| Formula | Symmetry | System | Functional | Remark | Result |
|---|---|---|---|---|---|
| NH4At | P-43m | - | r2SCAN meta-GGA | - | static relative permittivity 7.8 |
| TiNbMoZn | P4mm | -1% uniaxial strain along [001] | rVV10 | - | near-Fermi-level density of states (DOS, window half-width ≈ 0.2 eV) 0.878 states/eV per atom; average Fermi velocity 2.762 10⁵ m/s; elastic strain energy 0.908 meV/atom; applied uniaxial stress (σ > 0 for tension) -1.556 GPa |
| In3AlSe6 | R3 | - | HSE12s+SOC | - | calculated electronic band gap 0.61 eV |
| BaSrCa2Sn2 | Pmn21 | - | r2SCAN meta-GGA | - | formation energy -0.82 eV per atom |
| InAl3P3As | P3m1 | - | HISS | - | wavenumber of the lowest-lying optical phonon at the Brillouin zone centre (negative if imaginary) 62.14 cm-1 |
| Sn3PtS4Se2Te2 | P1 | - | r²SCAN+D3(BJ) | - | electron band mass 0.43 m₀ |
| Mg2As2S4BrCl | Cm | at the lattice parameters of Mg2Sb2S4BrCl | DFT (PBEsol) | doubtful | one-third of the trace of the high-frequency dielectric tensor 7.332; mean long-wavelength refractive index 2.708 |
| Hg3Cd3S5Se | P3m1 | - | r2SCAN meta-GGA | - | ρ 6.203 g cm⁻³; mean NN distance 2.565 Å; cell length a 4.208 Å; c 20.57 Å; ⟨d⟩ from the Hg site to its 4 NNs 2.596 Å |
| Mg3InN | Pm-3m | - | DFT (PBEsol) | - | K0 74 GPa |
| Pb5HgSe3Te3 | P3m1 | - | r2SCAN meta-GGA | without LO-TO splitting | highest phonon wavenumber at q = 0 (without LO–TO splitting) 137 cm-1 |
| CdInPSe | R3m | - | DFT (PBEsol) | - | elastic Debye temperature θD 235.0 K |
| Cs3NbSe3Te | R3m | - | MACE-MPA-0 (machine-learned potential) | - | K0 12 GPa |